Calculated properties

Calculations on a neutral Au-on-S antisite in AuCoS2 [P2/c] (32-atom cell) with DFT (r2SCAN) yield a theoretical width of the largest electronic gap close to E_F of 0.454 eV and a theoretical HOMO-LUMO gap of 0.000 eV.
Calculations on the (010) surface of orthorhombic ZrNb₂C₃ [Immm] (9.0-Å-thick slab) with DFT (r2SCAN) yield a D(E) averaged from about 0.2 eV below to about 0.2 eV above E_F of 0.229 states/eV per atom.
With DFT (LDA), we obtain for Ag replacing Pd in trigonal ScPdP [P31m] (sublattice concentration 1/9) (remark: doubtful: it includes the strain energy of another functional's geometry) a substitution energy of 1.38 eV.
Calculations on the (112̄0) surface of trigonal SrGa₂Si₂ [P3̄m1] (6.3-Å-thick slab) with DFT (LDA) yield a D(E) averaged from about 0.2 eV below to about 0.2 eV above E_F of 0.299 states/eV per atom.